DFT results

Calculations on Ni_4 cluster on monolayer WS$_{2}$ (lowest flat-lying form) with r2SCAN+rVV10 yield a shortest Ni-Ni distance within the cluster of 2.98 Å, a shortest distance to a surface S atom of 2.05 Å, a net Bader charge on the cluster of 1.28 e, a net Hirshfeld spin moment on the cluster of 0.0 μB and an adhesion energy against the free cluster frozen in this shape (positive if bound) of 8.61 eV. With r2SCAN+rVV10, we obtain for a 6-atom Ni cluster on bare β-Si$_{3}$N$_{4}$(0001) (lowest flat-lying form) (remark: the surface is metastable, as it has a lower form) a shortest Ni-Ni distance within the cluster of 2.37 Å, a shortest distance to a surface N atom of 1.86 Å, a net Bader charge on the cluster of 1.68 e, a net Hirshfeld spin moment on the cluster of 3.3 μB and an adhesion energy against the free cluster frozen in this shape (positive if bound) of 18.20 eV.